Calculated properties

With LDA, we obtain for FeIr3 [P2/m, monoclinic] a calculated band-gap energy of 0.0 eV.
With HISS, we obtain for Zn3SSe2 [Cmc21] a calculated band-gap energy of 3.3 eV.
Calculations on HfAl5 [Cmmm, orthorhombic] with r²SCAN yield a lattice parameter a of 4.024 Å, a unit-cell parameter b of 12.58 Å, a unit-cell parameter c of 3.951 Å, a density ρ of 5.205 g/cm3 and an average nearest-neighbor distance ⟨d_NN⟩ of 2.820 Å.
With MACE-MPA-0 (machine-learned potential), we obtain for Ca2Cu2AsSb [P-6m2] (remark: without LO-TO splitting) a highest optical phonon frequency at Γ of 219 cm⁻¹.
Calculations on HfAuNiCu [Pmmm, orthorhombic] with GGA-PBEsol yield a K_0 of 164 GPa.
Calculations on Ti3VC4 [Pm-3m, cubic] with r2SCAN-L yield a calculated band-gap energy of 0.0 eV.
Calculations on BaPdNiAl [R3m, rhombohedral] with BEEF-vdW yield a density of states within about 0.2 eV of the Fermi energy of 0.538 states/eV per atom and a Fermi velocity averaged over the Fermi surface of 4.362 10⁵ m/s.
With r2SCAN+D3(BJ), we obtain for MoP2 [C2/m] (+1.5% biaxial strain in the (001) plane) a density of states within about 0.2 eV of the Fermi energy of 0.247 states/eV per atom, a strain-induced change in total energy of 7.272 meV/atom and a mean in-plane normal stress in the tension-positive convention of 5.131 GPa.
With MS-B86bl, we obtain for CsNa2As [R3m, rhombohedral] a heat of formation of -0.4 eV/atom.
With r²SCAN, we obtain for AgCu5 [P4/mmm, tetragonal] a lowest ω_opt(Γ) (< 0 if imaginary) of 79.84 cm⁻¹.
Calculations on Y2SbTe [R3m] with r²SCAN yield a density of states within about 0.2 eV of the Fermi energy of 0.607 states/eV per atom, a Fermi velocity averaged over the Fermi surface of 3.504 10⁵ m/s, a ħω_p (directional average) of 2.881 eV, an in-plane Drude plasma frequency of 3.336 eV, a ħω_p,c of 1.629 eV and a mean ρ_0 × λ over crystal directions of 23.27 10⁻¹⁶ Ω m².
Calculations on HfZrRu2Sb2 [P-4m2, tetragonal] with rVV10 yield a density of states within about 0.2 eV of the Fermi energy of 1.370 states/eV per atom.
With PET-MAD-S 1.6 (machine-learned potential), we obtain for AgHg2InTe2Se2 [Fmm2, orthorhombic] an average volume per atom of 32 Å3/atom.
With r²SCAN, we obtain for NbRu3RhAl3 [Amm2, orthorhombic] a lattice parameter a of 4.295 Å, a unit-cell parameter b of 8.536 Å, a unit-cell parameter c of 6.068 Å, a density ρ of 8.658 g/cm3 and an average nearest-neighbor distance ⟨d_NN⟩ of 2.602 Å.
Calculations on AlIn3S6 [Cm, monoclinic] with GGA-PBEsol yield a longitudinal sound velocity v_l (polycrystalline) of 3.358 km s⁻¹, a transverse elastic wave velocity in the polycrystal of 1.899 km s⁻¹ and a Debye characteristic temperature from elastic data of 206.3 K.
Calculations on CaAgSeCl [R-3m, rhombohedral] with optB88-vdW (remark: doubtful: it relaxed to a cell whose proportions differ from the given one's by over 8%) yield a K_0 of 44 GPa.
Calculations on Ca2ZnO3 [Immm, orthorhombic] (on the lattice of Sr2ZnO3) with HSE (remark: without LO-TO splitting) yield a highest optical phonon frequency at Γ of 535 cm⁻¹.
Calculations on zircon-type scandium vanadate [I4_1/amd, tetragonal] with r²SCAN yield a lowest ω_opt(Γ) (< 0 if imaginary) of 104.5 cm⁻¹.
With PET-OMat-S (machine-learned potential), we obtain for Al3Ru2 [P-3m1, trigonal] (on the lattice of Al3Ni2) a lowest ω_opt(Γ) (< 0 if imaginary) of 189.2 cm⁻¹.
Calculations on PbSi3CGe3 [Amm2, orthorhombic] with TPSS yield a density of states within about 0.2 eV of the Fermi energy of 0.262 states/eV per atom.
With rMS-RPBEl, we obtain for LuTi2Ga4 [I4/mmm] (+1.2% uniaxial strain along [001]) a density of states within about 0.2 eV of the Fermi energy of 0.785 states/eV per atom, a strain-induced change in total energy of 1.320 meV/atom and a σ (uniaxial, tension positive) of 1.974 GPa.
With r²SCAN, we obtain for RhAl3 [Pm-3m] a density of states within about 0.2 eV of the Fermi energy of 0.268 states/eV per atom and a Fermi velocity averaged over the Fermi surface of 6.695 10⁵ m/s.
Calculations on TlNbOBr4 [C2, monoclinic] (at 2 GPa) with r2SCAN+rVV10 yield a longest Nb–neighbour distance in the first coordination sphere of 1.777 Å and a dilatation ΔV/V of -7.194 %.
With rMS-RPBEl, we obtain for MoRuNiAl [F-43m] a density of states within about 0.2 eV of the Fermi energy of 0.995 states/eV per atom, a Fermi velocity averaged over the Fermi surface of 2.145 10⁵ m/s, a spin polarization near the Fermi level of -62.26 % and a largest local magnetic moment (spin contribution) of 0.595 μ_B.